DFT results

compound	space group	case	method	remark	result
Ru<sub>2</sub>AgNi	P4mm	-	MACE-MPA-0 (machine-learned potential)	-	ΔH<sub>f</sub> 0.24 eV/atom
ordered Sr<sub>0.5</sub>Ca<sub>0.5</sub>Al<sub>2</sub>O<sub>4</sub>	Pm	-	SevenNet-0 (machine-learned potential)	-	arithmetic mean of the Voigt and Reuss shear moduli 73.88 GPa; Young's modulus (Voigt–Reuss–Hill average) 188.2 GPa; highest Gamma-point phonon wavenumber of the calculated cell 670.8 cm-1; mixing energy relative to CaAl<sub>2</sub>O<sub>4</sub> and SrAl<sub>2</sub>O<sub>4</sub> in the P21/m structure 6.749 meV per atom; polycrystalline Poisson's ratio ν (Hill average) 0.274; polycrystalline P-wave velocity 7.806 km s⁻¹
Ca<sub>2</sub>PF	Pmmn	-	PBEsol+D3	-	calculated energy gap 0.97 eV
ordered InP<sub>0.5</sub>As<sub>0.25</sub>Sb<sub>0.25</sub>	I-4	-	GGA-PBEsol	without LO-TO splitting	maximum zone-center phonon frequency (no LO-TO splitting) 309 cm-1
ordered Cd<sub>2</sub>As<sub>0.5</sub>P<sub>0.5</sub>At	I-4	-	WC	-	calculated energy gap 0.34 eV
LaCeIr2Ga6	Amm2	-	HISS	doubtful: it includes the strain energy of another functional's geometry	mixing energy relative to LaIrGa<sub>3</sub> and CeIrGa<sub>3</sub> in the I4mm structure 1.522 meV per atom
ZrV<sub>2</sub>S<sub>3</sub>Se<sub>3</sub>	P3m1	-	rVV10	-	ΔH<sub>f</sub> -0.95 eV/atom
VHg<sub>2</sub>	I4/mmm	-	GGA-PBEsol	-	ΔH<sub>f</sub> 0.27 eV/atom
In<sub>2</sub>Al<sub>5</sub>As<sub>4</sub>P<sub>3</sub>	R3m	-	PET-OMat-S (machine-learned potential)	-	ΔH<sub>f</sub> -0.42 eV/atom
Sn<sub>2</sub>Sb<sub>2</sub>Te<sub>5</sub>	P-3m1	-	r2SCAN+rVV10	-	harmonic mean of the directional hole effective masses 0.109 m₀
AgZn<sub>2</sub>Al	I-4m2	-	HSE	-	electronic density of states near the Fermi level (within about 0.2 eV) 0.290 states/eV per atom; average Fermi velocity 12.48 10⁵ m/s; C<sub>11</sub> 115.3 GPa; C<sub>12</sub> 66.79 GPa; C<sub>13</sub> 58.45 GPa; C<sub>33</sub> 120.8 GPa
TiAg	Pmma	-	GGA-PBEsol	-	electronic density of states near the Fermi level (within about 0.2 eV) 1.161 states/eV per atom; average Fermi velocity 3.016 10⁵ m/s; spin polarisation of the electronic states near the Fermi level -5.64 %; largest atomic spin magnetic moment 0.259 Bohr magnetons
ordered Cs<sub>2</sub>RbP<sub>0.5</sub>As<sub>0.5</sub>	P-6m2	-	r²SCAN	-	volume per atom 45.2 Å³ per atom
Hf3ZrCN3	Pm-3m	-	SOGGA	without LO-TO splitting	maximum zone-center phonon frequency (no LO-TO splitting) 584 cm-1
c-boron arsenide	-	[001] axis strained uniaxially by +1.5%	PBEsol+D3	-	strain energy 2.285 meV per atom; uniaxial stress σ (positive in tension) 3.531 GPa
pyrochlore lutetium hafnate	-	-	GGA-PBEsol	-	m<sub>e</sub>* 0.50 m₀
Ta<sub>3</sub>AlC<sub>2</sub> MAX phase	-	+1.5% strain along the [0001] axis, no transverse cell relaxation	r2SCAN+SOC	-	electronic density of states near the Fermi level (within about 0.4 eV) 0.169 states/eV per atom; strain energy 3.604 meV per atom; uniaxial stress σ (positive in tension) 5.819 GPa
KNa<sub>2</sub>P	Pmmn	(001) in-plane biaxial strain of -0.75%	WC	-	volume per atom 27.7 Å³ per atom
CuGaSnTe4	I-4	-	HSE	-	calculated direct gap E<sub>g</sub>,dir 1.176 eV
NiAg	R-3m	-	AM05	doubtful	net magnetization 0.25 μB per atom
HfPtS<sub>4</sub>	P-3m1	(0001) in-plane biaxial strain of -1%	optB88-vdW	-	strain energy 2.487 meV per atom; half-trace of the in-plane stress tensor (compression negative) -1.966 GPa
HfCu<sub>3</sub>Se<sub>4</sub>	P-43m	-	PET-MAD-S 1.6 (machine-learned potential)	-	arithmetic mean of the Voigt and Reuss shear moduli 16.67 GPa; Young's modulus (Voigt–Reuss–Hill average) 42.02 GPa; C<sub>11</sub> 61.03 GPa; C<sub>12</sub> 13.32 GPa; C<sub>44</sub> 13.07 GPa; highest Gamma-point phonon wavenumber of the calculated cell 257.3 cm-1
InAl<sub>2</sub>N<sub>3</sub>	P-3m1	-	HSE	-	calculated energy gap 3.83 eV
magnesium metastannate	P2<sub>1</sub>/m	same cell size and shape as MgGeO<sub>3</sub>	SevenNet-0+D3(BJ) (machine-learned potential)	without LO-TO splitting	maximum zone-center phonon frequency (no LO-TO splitting) 788 cm-1